Simulation summary

beta-Ga2O3 (space group C2/m), Si on Ga's site next to Ti on Ga's site | HSE06 | binding energy (positive if they attract) (Si_Ga(+1) + Ti_Ga(+1) → Si_Ga–Ti_Ga(+2)): -0.27 eV | binding energy (positive if they attract) (Si_Ga(+1) + Ti_Ga(0) → Si_Ga–Ti_Ga(+1)): 0.02 eV
theta-Al2O3, Hf–N complex (HfAl–NO) | HSE06 | binding energy (positive if they attract) (Hf_Al(+1) + N_O(+1) → Hf_Al–N_O(+2)): -0.67 eV | binding energy (positive if they attract) (Hf_Al(+1) + N_O(0) → Hf_Al–N_O(+1)): -0.16 eV | binding energy (positive if they attract) (Hf_Al(+1) + N_O(-1) → Hf_Al–N_O(0)): 0.96 eV | binding energy (positive if they attract) (Hf_Al(0) + N_O(-1) → Hf_Al–N_O(-1)): 0.45 eV | binding energy (positive if they attract) (Hf_Al(-1) + N_O(-1) → Hf_Al–N_O(-2)): -0.02 eV
InGaZnO4 (space group P2/m, monoclinic), Sn–vacancy complex (SnGa–VGa), chemically ordered alloy | PBE0 (remark: v_Ga can rearrange into a lower defect) | binding energy (positive if they attract) (Sn_Ga(+1) + v_Ga(-3) → Sn_Ga–v_Ga(-2)): 1.43 eV
wurtzite GaN (space group P6_3mc, hexagonal), Al–Be complex (Al_Ga–Be_i) | HSE06 | binding energy (positive if they attract) (Al_Ga(0) + Be_i(+2) → Al_Ga–Be_i(+2)): 0.01 eV
molybdenite (MoS2) (space group P6_3/mmc, hexagonal), Nb–Se complex (NbMo–SeS) | r2SCAN | binding energy (positive if they attract) (Nb_Mo(-1) + Se_S(0) → Nb_Mo–Se_S(-1)): -0.04 eV
4H-SiC (space group P6_3mc, hexagonal), As–vacancy complex (AsSi–VC) | HSE06 | binding energy (positive if they attract) (As_Si(+1) + v_C(+2) → As_Si–v_C(+3)): -0.23 eV | binding energy (positive if they attract) (As_Si(+1) + v_C(+1) → As_Si–v_C(+2)): 0.70 eV | binding energy (positive if they attract) (As_Si(+1) + v_C(0) → As_Si–v_C(+1)): 1.59 eV | binding energy (positive if they attract) (As_Si(+1) + v_C(-1) → As_Si–v_C(0)): 2.27 eV | binding energy (positive if they attract) (As_Si(+1) + v_C(-2) → As_Si–v_C(-1)): 2.61 eV
zinc-blende AlAs (space group F-43m), Te on As's site next to interstitial H | HSE06 (remark: Te_As–H_i(+2) is lower with its parts further apart) | binding energy (positive if they attract) (Fermi level at the valence band's top): -0.47 eV
bixbyite In2O3 (space group Ia-3, cubic), Sn–Zn complex (SnIn–ZnIn) | r2SCAN | binding energy (positive if they attract) (Sn_In(+1) + Zn_In(0) → Sn_In–Zn_In(+1)): 0.13 eV | binding energy (positive if they attract) (Sn_In(+1) + Zn_In(-1) → Sn_In–Zn_In(0)): 0.47 eV
cubic diamond (C), Ge–N complex (GeC–NC) | HSE06 | binding energy (positive if they attract) (Ge_C(0) + N_C(+1) → Ge_C–N_C(+1)): 1.17 eV | binding energy (positive if they attract) (Ge_C(0) + N_C(0) → Ge_C–N_C(0)): 1.01 eV | binding energy (positive if they attract) (Ge_C(0) + N_C(-1) → Ge_C–N_C(-1)): 1.27 eV
cubic BAs, arsenic–boron divacancy (VAs–VB) | HSE06 (remark: v_As–v_B can rearrange into a lower defect; v_As(0) can rearrange into a lower defect) | binding energy (positive if they attract) (between neutral defects): 2.59 eV
α-quartz SiO2, As–C complex (AsSi–CO) | r2SCAN (remark: As_Si–C_O can rearrange into a lower defect) | binding energy (positive if they attract) (As_Si(0) + C_O(0) → As_Si–C_O(0)): 3.11 eV | binding energy (positive if they attract) (As_Si(-1) + C_O(0) → As_Si–C_O(-1)): 2.29 eV
monoclinic HfO2 (space group P2_1/c, monoclinic), Sr–vacancy complex (SrHf–VO) | r2SCAN | binding energy (positive if they attract) (Sr_Hf(-2) + v_O(+2) → Sr_Hf–v_O(0)): 1.98 eV | binding energy (positive if they attract) (Sr_Hf(-2) + v_O(+1) → Sr_Hf–v_O(-1)): 1.28 eV | binding energy (positive if they attract) (Sr_Hf(-2) + v_O(0) → Sr_Hf–v_O(-2)): 0.39 eV
periclase (MgO), B–Sc complex (BMg–ScMg) | HSE06 | binding energy (positive if they attract) (B_Mg(+1) + Sc_Mg(+1) → B_Mg–Sc_Mg(+2)): 0.11 eV | binding energy (positive if they attract) (B_Mg(0) + Sc_Mg(+1) → B_Mg–Sc_Mg(+1)): 0.45 eV | binding energy (positive if they attract) (B_Mg(-1) + Sc_Mg(+1) → B_Mg–Sc_Mg(0)): 0.90 eV | binding energy (positive if they attract) (B_Mg(-1) + Sc_Mg(0) → B_Mg–Sc_Mg(-1)): 1.30 eV
zincblende GaAs, As–O complex (AsGa–OAs) | HSE06 (remark: the host may rearrange around O_As(-1)) | binding energy (positive if they attract) (Fermi level at the conduction band's bottom): 1.52 eV
zincblende ZnSe (space group F-43m, cubic), Li–vacancy complex (LiZn–VZn) | HSE06 (remark: Li_Zn–v_Zn can rearrange into a lower defect; the host may rearrange around v_Zn(+1)) | binding energy (positive if they attract) (Fermi level at the valence band's top): 0.65 eV
zinc-blende InP (space group F-43m), Be on In's site next to N on P's site | HSE06 | binding energy (positive if they attract) (Be_In(-1) + N_P(0) + 3 h⁺ → Be_In–N_P(+2)): 0.40 eV | binding energy (positive if they attract) (Be_In(-1) + N_P(0) → Be_In–N_P(-1)): -0.14 eV